## the reaction N2H4* → NH2NH* + H* on Ru(0001) precovered with 2.0 tmm per nm², 1.02 nm² cell, tmm: trimethylenemethane
harmonic transition-state theory on RPBE//rev-vdW-DF2 results
remark: any barrier to entering the layer is left out
log₁₀ of the reaction probability per gas-surface collision at 300 °C, without blocking by the layer: -7.9

## 4H-silicon carbide, complex formed by a vanadium dopant on a silicon site and a sulfur dopant on a carbon site, 4H polytype, charge 0, Cs but nearly C3v symmetry, atom: the defect's S, with 3 Si and 1 V as neighbours
PBEsol at r²SCAN's lattice results
Einstein wavenumber ν̃_E in the stiffest direction with the remaining atoms held fixed: 388 1/cm

## monoclinic hafnium oxide, complex formed by a hydrogen interstitial and a calcium dopant on a hafnium site (H(i)–Ca(Hf)), μ_tot(q = +2) = 1 μB, μ_tot(q = +1) = 0 μB
HSE06 + one-dimensional multiphonon theory results
remark: the same atoms are lower as another defect; the host also self-traps holes; from an extrapolated curve; such values missed their lab check badly, and real capture can be far faster
direct NMP hole capture cross section, 300 K, charge state +1: 5.4e-19 cm²
direct NMP hole capture cross section, 150 K, charge state +1: 3.6e-21 cm²
direct NMP hole capture cross section, 450 K, charge state +1: 5.3e-18 cm²
hole capture coefficient C_p at 300 K by direct multiphonon capture, initial charge state +1: 3.6e-12 cm³/s
E_a of the hole-capture cross-section σ_p(T) around 300 K (initial charge state q = +1): 0.16 eV

## zinc telluride, nitrogen dopant on a tellurium site (N(Te)), charge state -1, free-carrier scattering neglected, defect concentration 1 × 10²⁰ cm⁻³, T = 300 K, RTA
r²SCAN + T-matrix and Boltzmann transport results
remark: this method missed its lab check on dopants that give free carriers; the defect's scattering is probably a little low
frequency below which phonons carry 50% of the heat: 0.90 THz
phonon mean free path at 50% cumulative thermal conductivity: 390 nm

## HZO in Pc, monoclinic, complex formed by a tungsten dopant on a hafnium site and an aluminum dopant on a zirconium site (W(Hf)–Al(Zr)), polar orthorhombic phase, Hf and Zr in alternate (001) planes, charge 0, spin 1/2, about C1 symmetry, nucleus: Zr with 7 O at 2.03 to 2.31 Å, 3.45 Å from the atom with the most spin
DD-PBE0 on HSE06 geometries results
remark: hardly checked against measurements for such a metal; the isotropic part lacks core polarization
axial hyperfine parameter b of ⁹¹Zr (defined by A∥ = a + 2b): -0.55 MHz

## tetragonal rutile tin dioxide, chlorine dopant on an oxygen site (Cl(O)), +1 charge state, 1 × 10²⁰ defects per cm³, excluding phonon scattering by free carriers
PBEsol (partly with r²SCAN force constants) + T-matrix and Boltzmann transport results
remark: the same calculation in r2SCAN missed its lab check on dopants that give free carriers
average defect scattering rate of 1.5 THz phonons from mass contrast alone: 0.024 ns⁻¹
average defect scattering rate of 2 THz phonons from mass contrast alone: 0.077 ns⁻¹
average defect scattering rate of 3 THz phonons from mass contrast alone: 0.98 ns⁻¹
average defect scattering rate of 4 THz phonons from mass contrast alone: 14 ns⁻¹
average defect scattering rate of 6 THz phonons from mass contrast alone: 16 ns⁻¹
average defect scattering rate of 8 THz phonons from mass contrast alone: 8.0 ns⁻¹

## bare rutile GeO2(110), ordered monolayer of the carboxylic acid C11H5F17O2 (R-COOH → RCOO* + H*, R = 1H,1H,2H,2H-perfluorodecyl, H* on a surface anion)
BEEF-vdW on rev-vdW-DF2 geometries results
remark: not checked against measurements; sensitive to the slab's thickness; a small difference, which magnifies errors
energy change per molecule added on taking the packing density from 2.24 to 2.80 per nm² (negative if energy is released): -2.6 eV
energy change per molecule added on taking the packing density from 2.80 to 3.74 per nm² (negative if energy is released): -0.9 eV

## In:ZrO2 in the antipolar Pbca phase, 6.25 cation% In, with compensating V_O on 1.56% of O sites, -2% biaxial strain relative to the polar phase's (001) plane, lowest-energy orientation for this phase, one Zr30In2O63 SQS cell
HSE06 on r²SCAN+rVV10 geometries results
remark: not checked against measurements
relative energy with respect to the ferroelectric Pca2_1 film: -32.7 meV per formula unit

## purple plague in Fm-3m, cubic, osmium dopant on a gold site (Os(Au))
PBEsol on r²SCAN geometries results
remark: not checked against measurements
defect formation energy of dissolved Os, chemical potentials fixed by bulk Os and bulk Au: 0.77 eV

## distorted cubic TaN(100) without adsorbates, N atom (bonded to 3 Si, and to Ta of the surface) of intact adsorbed trisilylamine, coverage = 0.65/nm2
RPBE ΔSCF on r²SCAN+rVV10 geometries results
remark: not checked against measurements; the thin slab distorts; the surface is metastable, as it has a lower form; the slab is probably too thin, so it may be 0.4 eV off; at best metastable, as a reacted form is lower; a bond of the surface opens
work-function-corrected N 1s binding energy shift vs. N with 3 bonded Si neighbours in SiH3(NSi2H6) vapour (Φ of the adsorbate-free surface added): -2.15 eV

## tetragonal (P42/nmc) Hf0.25Zr0.75O2 with Ca on 6.25% of the cation sites and compensating vacancies on 3.12% of the O sites, stress-free, one quasi-random Zr23Hf7Ca2O62 cell
HSE06 on r²SCAN+rVV10 geometries results
remark: not checked against measurements; the tetragonal cell is distorted, and is tetragonal only on average
highest occupied level relative to that of the polar Pca2_1 phase, aligned at the anions: -0.05 eV
E_CBM − E_CBM(polar Pca21 phase), aligned at the anions: 0.47 eV

## amorphous In-Ga-Zn oxide (In:Ga:Zn = 1:4:1), O atom (bonded to 3 Ga at 1.86 to 1.94 Å), defect-free, quenched sample 8
DFT (r2SCAN) results
remark: such values missed their lab check; a learned potential made the glass
¹⁷O quadrupolar coupling constant C_Q: 5.33 MHz
asymmetry parameter η of the electric field gradient tensor: 0.48

## amorphous In-Zn mixed oxide with a molar In-to-Zn ratio of 1:5, In atom (bonded to 6 O at 2.07 to 2.42 Å), non-defective cell, melt-quench realization 5
DFT (r2SCAN) results
remark: such values missed their lab check, which had only other elements; a learned potential made the glass
¹¹⁵In NMR quadrupolar coupling parameter C_Q: -294 MHz
asymmetry parameter η of the electric field gradient tensor: 0.51

## nickel monosilicide in Pnma, orthorhombic, carbon diffusing interstitially
r²SCAN+rVV10 on rescaled r²SCAN geometries results
remark: not checked against measurements; one hop wasn't confirmed by a DFT saddle, so a barrier may be higher; reaching this path from the most stable site may cost more
classical energy barrier to three-dimensional migration (no ZPE): 1.13 eV
3D diffusion barrier with r2SCAN zero-point correction: 1.08 eV

## abstraction reaction NbI5 + SiCl3 → NbI4 + SiCl3I in the gas phase
PBE0-D3(BJ)//ωB97X-D3(BJ) results
remark: the same calculation in ωB97M-V missed its lab check on transition metals' reaction enthalpies
enthalpy change from reactants to products at 298 K: -167.4 kJ mol⁻¹

## monoclinic zirconia, oxygen interstitial (O(i)), μ_tot(q = +1) = 1 μB, μ_tot(q = 0) = 0 μB
hybrid DFT (HSE06) results
remark: one charge is never the lowest (negative U); one vibration describes it poorly; such values missed their lab check
effective harmonic phonon energy of the q = +1 potential energy curve in the +1/0 configuration coordinate diagram: 26 meV
Huang–Rhys factor on the q = 0 potential energy surface, starting from the q = +1 structure: 49
effective harmonic phonon energy of the q = 0 potential energy curve in the +1/0 configuration coordinate diagram: 32 meV
spectral width of the emission at T = 0 K (e⁻ capture, initial q = +1): 0.42 eV